First-principles data

With r²SCAN, we obtain for the BaTiN2 (001) surface (P4/nmm, #129) a surface energy of 0.41 J/m2. With r²SCAN, we obtain for the Ti3CO2 (102) surface (Fddd, #70) a surface energy of 1.64 J/m2. With r²SCAN, we obtain for the (010) surface of Ti6MoRh5 (Cmmm) a surface energy of 1.89 J/m2. With GGA-PBEsol, we obtain for the TaRh (201) surface (P4/mmm, #123) a surface energy of 2.94 J/m2. With r²SCAN, we obtain for the Ho5Os2Te2 (041) surface (Cmcm, #63) a surface energy of 0.77 J/m2. Calculations on the (110) surface of Na2SrAl4Si4O16 (Iba2) with r²SCAN yield a surface energy of 1.30 J/m2. With r²SCAN, we obtain for the Ca7Ti8SnO24 (211) surface (I-4m2, #119) a surface energy of 1.10 J/m2. Calculations on the V-phase Ti4Ni4Si7 (301) surface (without spin polarization) with r²SCAN yield a surface energy of 1.99 J/m2. With r²SCAN, we obtain for the BaCuScTe3 (130) surface (Cmcm, #63) a surface energy of 0.35 J/m2. With r²SCAN, we obtain for the ordered Cs0.25K0.75Li3SiO4 (130) surface (I4/m, #87) a surface energy of 0.70 J/m2. Calculations on the LiIr3 (011) surface (Imm2, #44) with r²SCAN yield a surface energy of 2.26 J/m2. Calculations on the Ba7Sr8CrO16 (111) surface (C2/m, #12) with r²SCAN yield a surface energy of 0.49 J/m2. With r²SCAN, we obtain for the Co8N (100) surface (Fm-3m, #225) a surface energy of 2.08 J/m2. With r2SCAN+U, we obtain for the (100) surface of MnSc2O4 (Fd-3m) a surface energy of 1.33 J/m2. With GGA-PBEsol, we obtain for the Sc2Au (013) surface (Pnma, #62) a surface energy of 1.54 J/m2. With r²SCAN, we obtain for the (11-1) surface of Ba7MgMn4Fe4O24 (Cm) a surface energy of 0.77 J/m2.